Simulation summary

orthorhombic Ge2 N8 Si3 Zr1 (Imm2), Va_Ge^0, 28-atom cell | r²SCAN | average nearest-neighbor outward relaxation at the defect site 0.114 Å | maximum host-atom displacement Δr_max 0.212 Å
BaAl2Sn2 (I4/mmm), neutral Sn-on-Al antisite, 25-atom cell | GGA-PBEsol | average nearest-neighbor outward relaxation at the defect site 0.133 Å | maximum host-atom displacement Δr_max 0.284 Å
rhombohedral Na2YTlBr6 (sodium yttrium thallium bromide) (R3), Va_Br^0 (site 1 of 2), 40-atom cell | r²SCAN | average nearest-neighbor outward relaxation at the defect site -0.216 Å | maximum host-atom displacement Δr_max 1.100 Å
monoclinic Sc3ZrO (scandium zirconium oxide) (Cm), Va_Zr^0 (13-fold site), 30-atom cell | r²SCAN | average nearest-neighbor outward relaxation at the defect site 0.100 Å | maximum host-atom displacement Δr_max 0.161 Å
tetragonal Hf-Co-Al compound Hf2CoAl8 (P4/mmm), Va_Al^0 (site 2 of 3), 33-atom cell | r²SCAN | average nearest-neighbor outward relaxation at the defect site -0.029 Å | maximum host-atom displacement Δr_max 0.054 Å
tetragonal Mn-Pd-Ga compound MnPd3Ga2 (P4/mmm), Mn_Ga^0, 24-atom cell | r²SCAN | average nearest-neighbor outward relaxation at the defect site 0.021 Å | maximum host-atom displacement Δr_max 0.062 Å
cubic Rh-Ga compound Rh7Ga (Fm-3m), Va_Ga^0, 32-atom cell | r²SCAN | average nearest-neighbor outward relaxation at the defect site -0.031 Å | maximum host-atom displacement Δr_max 0.031 Å
Hg5ZnTe6 (P3m1), neutral Hg vacancy (site 4 of 5), 48-atom cell | r²SCAN | average nearest-neighbor outward relaxation at the defect site -0.284 Å | maximum host-atom displacement Δr_max 0.344 Å
rhombohedral Fe-Co compound Fe6Co (R-3m), Va_Fe^0 (next to 8 Fe), 28-atom cell | GGA-PBEsol | average nearest-neighbor outward relaxation at the defect site -0.074 Å | maximum host-atom displacement Δr_max 0.090 Å
trigonal Ni-Cu-Al compound NiCuAl3 (P3m1), Va_Ni^0, 30-atom cell | r²SCAN | average nearest-neighbor outward relaxation at the defect site -0.010 Å | maximum host-atom displacement Δr_max 0.105 Å
hexagonal CsZnAs (cesium zinc arsenide) (P-6m2), Va_Zn^0, 36-atom cell | r²SCAN | average nearest-neighbor outward relaxation at the defect site 0.106 Å | maximum host-atom displacement Δr_max 0.161 Å
trigonal Mo1 S2 Se2 Ta1 (P3m1), Mo_Se^0 (site 1 of 4), 36-atom cell | r2SCAN+rVV10 | average nearest-neighbor outward relaxation at the defect site -0.226 Å | maximum host-atom displacement Δr_max 0.249 Å
triclinic Ba1 Cu2 Ge1 S3 Se1 (P1), Va_S^0 (site 3 of 3), 32-atom cell | r²SCAN | average nearest-neighbor outward relaxation at the defect site 0.289 Å | maximum host-atom displacement Δr_max 1.060 Å
rhombohedral ordered AlAs0.6Sb0.4 (R3m), As_Al^0 (site 5 of 5), 40-atom cell | r²SCAN | average nearest-neighbor outward relaxation at the defect site 0.117 Å | maximum host-atom displacement Δr_max 0.130 Å
rock-salt KBr (Fm-3m), neutral Br vacancy, 54-atom cell | r²SCAN | average nearest-neighbor outward relaxation at the defect site -0.001 Å | maximum host-atom displacement Δr_max 0.003 Å
orthorhombic Ta-Rh-Ni compound TaRhNi2 (Amm2), Va_Rh^0, 32-atom cell | r²SCAN | average nearest-neighbor outward relaxation at the defect site -0.043 Å | maximum host-atom displacement Δr_max 0.116 Å